Simulation summary

PET-OMat-S (machine-learned potential) run on Cd3FeO4 (Fmmm, #69) (remark: not the ground state) finished: highest Gamma-point phonon wavenumber of the calculated cell = 525.5 cm^-1
PBEsol run on AlGa3P4 (P-43m, #215) finished: highest Gamma-point phonon wavenumber of the calculated cell = 430.1 cm^-1, excess enthalpy over a mechanical mixture of F-43m GaP and F-43m AlP = 3.178 meV atom⁻¹
PET-MAD-S 1.6 (machine-learned potential) run on Sn4Se3S (Pm-3m) finished: highest Gamma-point phonon wavenumber of the calculated cell = 88.41 cm^-1
MACE-MPA-0+D3(BJ) (machine-learned potential) run on HfSnSi2O8 (Imm2, #44) finished: highest Gamma-point phonon wavenumber of the calculated cell = 896.2 cm^-1
SevenNet-l3i5 (machine-learned potential) run on SnSiC2 (Cm, #8) finished: highest Gamma-point phonon wavenumber of the calculated cell = 757.1 cm^-1, excess enthalpy over a mechanical mixture of P63mc SiC and P63mc SnC = 90.75 meV atom⁻¹
GFN1-xTB (tight binding) run on Al3GaP4 (P-43m, #215) finished: highest Gamma-point phonon wavenumber of the calculated cell = 369.1 cm^-1
r2SCAN+rVV10 run on AlN (aluminium nitride) (P-6m2, #187) finished: highest Gamma-point phonon wavenumber of the calculated cell = 906.3 cm^-1
SevenNet-0 (machine-learned potential) run on Na2LiAg2F5 (Imm2) finished: highest Gamma-point phonon wavenumber of the calculated cell = 331.1 cm^-1
PBE run on ZnSe (Fm-3m) finished: highest Gamma-point phonon wavenumber of the calculated cell = 155.8 cm^-1
PET-OMAD-S (machine-learned potential) run on Si7C (P-43m) finished: highest Gamma-point phonon wavenumber of the calculated cell = 592.9 cm^-1, enthalpy of mixing ΔH_mix with respect to pure Fd-3m carbon and Fd-3m silicon = 136.9 meV atom⁻¹